{"formula": "surface reaction SiCl_ads + H_ads → HCl_ads + Si_ads on Rh(100)", "xc": "r2SCAN+rVV10//rev-vdW-DF2", "remark": "the same calculation in rev-vdW-DF2 missed its lab check; the path's real top is probably higher; probably too high; only an estimate, as no saddle converged; a reactant or product has no intact minimum", "E_act vs. separately adsorbed reactants [eV]": 2.03}
{"formula": "the reaction Ir(CH2CHCHCH2)(Cp)* + O* → Ir(cyclo[CCHCHCHCH])(CH2CHCHCH2)* + OH* on Ir(111) precovered with 7.4 O per nm²", "case": "1.61 nm² cell", "xc": "r2SCAN+rVV10//rev-vdW-DF2", "remark": "the same calculation in rev-vdW-DF2 missed its lab check on clean surfaces' barriers", "E_act vs. separately adsorbed reactants [eV]": 0.87}